First-principles data

| crystal | space group | method | result |
|---|---|---|---|
| NTi2Zn MAX phase | - | DFT (r2SCAN) | ħω_p (intraband, unscreened) 3.65 eV; unscreened plasma energy (minimum over polarisation directions) 2.79 eV; lowest plasmon energy ħω_pl 15.65 eV; plasmonic figure of merit −ε′/ε″ at 633 nm 0.01; solar-weighted absorptance of an optically thick sample 45 %; visible light transmission (VLT) through a 10 nm film 26 % |
| ScZrIn | P63/mmc | DFT (r2SCAN) | E_form -0.42 eV/atom |